| Formula | Theory | Remark | Result |
|---|---|---|---|
| titanium diffusion along the Σ11 (113)[1-10] symmetric tilt grain boundary in face-centered cubic copper | RPBE | the same calculation in r2SCAN missed its lab check | substitutional titanium energy relative to the most stable titanium state there 0.00 eV; energy of the Ti_Cu–V_Cu pair relative to the most stable Ti state there 0.65 eV |
| Ti diffusion along the (11-21)[1-100] symmetric tilt grain boundary in hcp Ru | DFT (r2SCAN) | this method missed its lab check | substitutional titanium energy relative to the most stable titanium state there 0.00 eV; energy of the Ti_Ru–V_Ru pair relative to the most stable Ti state there 1.72 eV |
| in-plane diffusion of Ti in the Σ3 (111)/[1-10] symmetric tilt GB of BCC W | DFT (r2SCAN) | this method missed its lab check | substitutional titanium energy relative to the most stable titanium state there 0.00 eV; energy of the Ti_W–V_W pair relative to the most stable Ti state there 1.36 eV; ΔE of the Ti interstitial or interstitialcy vs. the most stable Ti configuration there 0.87 eV |
| Ti diffusion along the Σ7 (321)[-111] symmetric tilt grain boundary in fcc Al | DFT (PBEsol) | the same calculation in r2SCAN missed its lab check | substitutional titanium energy relative to the most stable titanium state there 0.00 eV; ΔE of the Ti interstitial or interstitialcy vs. the most stable Ti configuration there 0.35 eV |